1. monoclinic ZrO2 (space group P21/c), F on O's site next to interstitial H, charge 0, on the O site with 3 Zr at 2.05 to 2.16 Å, atom: Zr with 1 H at 2.01 Å, 6 O at 2.10 to 2.26 Å and 1 F at 2.20 Å, 2.0 Å from the defect: PBEsol ΔSCF on r2SCAN geometries (remark: such values missed their lab check, which had only other elements) Zr 3d binding energy shift with respect to the pristine bulk -0.09 eV
2. HfZrO$_4$ (HZO) (space group Pc), vacant zirconium site paired with hydrogen at an interstitial site (Va$_{\mathrm{Zr}}$–H$_{\mathrm{i}}$), polar orthorhombic phase, Hf and Zr in alternate (001) planes, charge -1, atom: Zr with 6 O at 2.00 to 2.27 Å, 3.7 Å from the defect: r2SCAN ΔSCF (remark: such values missed their lab check, which had only other elements) Zr 3d binding energy shift with respect to the pristine bulk -0.07 eV, Zr 3d BE shift due to initial-state effects, relative to the perfect lattice -0.08 eV, final-state term of the Zr 3d CLS (referenced to the defect-free bulk) 0.01 eV